Compound & Case & Theory & Remark & Potential energy relative to the slab at rest and the projectile at infinity [eV] \\
\hline
bare W(100) & one impact of a neutral 25 eV He atom, incident along the normal, on a line that passes 0.77 Å from W at the top and 1.23 Å from W 1.5 Å below the top, slab at 0 K, at the moment of the greatest force on the projectile & PBEsol on r²SCAN geometries & not checked against measurements; one trajectory, not a mean & 22.01 \\
bare Pt(111) & one impact of a neutral 14.3 eV Xe atom, incident at 45° from the normal, on a line that passes 0.97 Å from Pt at the top and 1.34 Å from Pt at the top, slab at 0 K, at the moment of the greatest force on the projectile & DFT-r2SCAN & not checked against measurements; one trajectory, not a mean & 6.41 \\
Si(100)-(2×1), with one F on each dimer atom & one impact of a neutral 25 eV Ar atom, incident along the normal, aimed at a point 0.1 Å from the highest atom, which is F, on a line that passes 0.11 Å from F 1.5 Å above the top and 0.60 Å from Si at the top, slab at 0 K, at the moment of the greatest force on the projectile & DFT-r2SCAN & not checked against measurements; one trajectory, not a mean & 11.56 \\